[HSE06] orthorhombic barium metagermanate, Sb substituting for Ge (SbGe): transition level ε(+/0) measured from the VBM = 3.67 eV, donor ionization energy (+/0) = 1.82 eV, acceptor ionization energy (0/−) = 3.84 eV, transition level ε(0/−) measured down from the CBM = 1.65 eV
[r2SCAN with HSE06 band edges] Tb3CuSiSe7 (No. 173), Cu antisite on the Si site (CuSi) (remark: further charges may be stable): number of unpaired electrons per defect of charge 0 = 3, number of unpaired electrons per defect of charge -2 = 1, number of unpaired electrons per defect of charge -3 = 0.00
[r2SCAN] Ba2Sr6Ca3(0001) surface (No. 166), terminated by Sr over Ba: outward shift δz of outer Sr atoms with respect to mid-slab = -0.06 Å
[r2SCAN] BaFeN2 (Cmce), (110) surface, ending in BaN over N: μ_loc (topmost Fe atoms) = 1.55 Bohr magnetons
[r2SCAN with HSE06 band edges] smithsonite (zinc(II) carbonate), Cu in an interstitial position (Cu(i)) (remark: further charges may be stable): transition level ε(2+/+) measured from the VBM = 1.20 eV, transition level ε(2+/+) measured down from the CBM = 4.63 eV, transition level ε(+/0) measured from the VBM = 4.57 eV, donor ionization energy (+/0) = 1.25 eV, acceptor ionization energy (0/−) = 4.71 eV, transition level ε(0/−) measured down from the CBM = 1.12 eV
[r2SCAN] ordered Ga1.75Al0.25O3(010) surface (No. 2), terminated by O over Ga, O and Ga: surface energy σ = 1.63 J/m^2
[r2SCAN with HSE06 band edges] Ca3Cu2Zn2As4 (P-3m1), Ca vacancy, site 2c at 0 0 0.27: acceptor ionization energy (0/−) = 0.01 eV, transition level ε(0/−) measured down from the CBM = 0.66 eV, transition level ε(−/2−) measured from the VBM = 0.04 eV, transition level ε(−/2−) measured down from the CBM = 0.63 eV
[r2SCAN] V2CAs(0001) surface (No. 194), terminated by As over V and, on the other side, terminated by V over C: avg. surface energy γs = 2.03 J/m^2, mean tensile surface stress averaged over in-plane directions = 5.5 N/m
[r2SCAN+rVV10 with HSE06 band edges] Mg2P2Se6 (No. 148), F substituting for Se (FSe), at the chemical potential limit most favorable to the defect: E_form (EF at midgap) = 1.01 eV
[r2SCAN with HSE06 band edges] zincblende beryllium monosulfide, Ga substituting for Be (GaBe), at the chemical potential limit most favorable to the defect (remark: further charges may be stable): E_form (EF at midgap) = 0.46 eV
[r2SCAN with HSE06 band edges] tetragonal perovskite strontium zirconium oxide, Al substituting for Zr (AlZr) (remark: The perfect crystal gains by a distortion that a defect or a carrier set off in another calculation, so it is probably unstable at 0 K, and these numbers are for the undistorted form): transition level ε(2+/+) measured from the VBM = 0.92 eV, transition level ε(2+/+) measured down from the CBM = 4.30 eV, acceptor ionization energy (0/−) = 1.21 eV, transition level ε(0/−) measured down from the CBM = 4.02 eV
[r2SCAN] CsCl-type CaPd(100) surface (No. 221), terminated by Pd over Ca: workfunction = 4.43 eV
[r2SCAN with HSE06 band edges] gallium monoarsenide (GaAs), F substituting for As (FAs), at the chemical potential limit most favorable to the defect: E_f(q = +2, EF = E_VBM) = 1.30 eV, E_f(q = +1, EF = E_VBM) = 1.88 eV, E_f(q = 0, EF = E_VBM) = 2.17 eV, E_f(q = -1, EF = E_VBM) = 3.56 eV, E_f(q = -2, EF = E_VBM) = 4.72 eV, E_f(q = -3, EF = E_VBM) = 6.77 eV
[r2SCAN with HSE06 band edges] Ca3Ge2P4 (No. 14), As substituting for P (AsP), 4e site, x = 0.49, y = 0.2, z = 0.77, in the growth limit that most favours the defect: E_form (EF at midgap) = 0.03 eV
[r2SCAN] Ag2NiCr3Se8(0001) surface (No. 166), terminated by a half-occupied layer of Ni over Ag: surface energy σ = 0.62 J/m^2
[r2SCAN] Ti2AlC MAX phase (No. 194): Ti–C nearest-neighbor distance = 2.10 Å, Ti–Al nearest-neighbor distance = 2.89 Å
[r2SCAN+rVV10 with HSE06 band edges] 2H-SnS2 (P-3m1), Sn on S's site (remark: further charges may be stable): transition level ε(−/2−) measured from the VBM = 2.28 eV, transition level ε(−/2−) measured down from the CBM = 0.04 eV
[r2SCAN] AgSbSO2F6(10-1) surface (No. 14), terminated by 4 F over F, from the bulk band edges: ionization energy = 7.55 eV
[HSE06] Mg2NiTa2O8 (C2/c), (100) surface, ending in half a plane of Ni over O, from the bulk band edges: ionization energy = 6.80 eV
[r2SCAN] LaPt2ZnSi (P4/nmm), (112) surface, ending in Si over Pt: half the trace of the surface stress tensor (tensile positive) = 0.9 N/m
[r2SCAN] NaErSe2(10-11) surface (No. 166), terminated by a half-occupied layer of Na over Se: surface energy σ = 0.67 J/m^2
[r2SCAN] YGe2(001) surface (No. 65), terminated by Y2Ge5 over Y2Ge3 and, on the other side, terminated by Y2Ge3 over Y2Ge5: avg. surface energy γs = 1.00 J/m^2, mean tensile surface stress averaged over in-plane directions = 1.4 N/m
[r2SCAN with HSE06 band edges] Be2Si2As3P (C2), O on As's site, site 2a at 0 0.24 0: transition level ε(+/−) measured from the VBM = 1.09 eV, transition level ε(+/−) measured down from the CBM = 0.51 eV
[r2SCAN with HSE06 band edges] Na3SbO3 (I-43m), interstitial Sb, in the growth that favours it most (remark: further charges may be stable): E_form (EF at midgap) = 3.96 eV
[r2SCAN with HSE06 band edges] KZn2(BO3)Cl2 (No. 155), K vacancy (VK): number of unpaired electrons per defect of charge +1 = 0.00, number of unpaired electrons per defect of charge 0 = 1, number of unpaired electrons per defect of charge -1 = 0.00
[HSE06] indium gallium zinc oxide (InGaZnO4) (No. 10), Hf–Li complex (HfIn–LiZn), alloy with ordered site occupancy: binding energy of the complex for Hf(In)• + Li(Zn)• → (Hf(In)–Li(Zn))•• (energy cost of separating the pair) = -0.04 eV, binding energy of the complex for Hf(In)• + Li(Zn)× → (Hf(In)–Li(Zn))• (energy cost of separating the pair) = 0.11 eV, binding energy of the complex for Hf(In)• + Li(Zn)′ → (Hf(In)–Li(Zn))× (energy cost of separating the pair) = 0.48 eV
[r2SCAN+rVV10] wurtzite aluminium antimonide(11-20) surface, terminated by AlSb over AlSb: depth of empty surface states below the conduction band minimum = 0.28 eV, half the trace of the surface stress tensor (tensile positive) = 0.5 N/m
[r2SCAN with HSE06 band edges] ZrO2 (P42/nmc), O vacancy (remark: further charges may be stable): transition level ε(2+/0) measured from the VBM = 4.48 eV, transition level ε(2+/0) measured down from the CBM = 1.22 eV
[DD-RSH-CAM] 4H-carborundum (No. 186), Ru in an interstitial position (Ru(i)): free-to-bound emission linewidth at 300 K (hole capture in charge state +1) = 0.46 eV
[HSE06] hexagonal trirubidium antimonide, Sb vacancy (VSb) (remark: further charges may be stable): transition level ε(2+/+) measured from the VBM = 0.12 eV, transition level ε(2+/+) measured down from the CBM = 0.53 eV, transition level ε(+/0) measured from the VBM = 0.63 eV, donor ionization energy (+/0) = 0.02 eV
[r2SCAN] ordered PbZr0.25Ti0.75O3 (No. 107), small hole polaron (remark: no self-trapped carrier was found): EST = 0.00 eV
[r2SCAN+rVV10 with HSE06 band edges] MgTe (F-43m), Sb on Te's site, in the growth that favours it most: E_form (EF at midgap) = 0.87 eV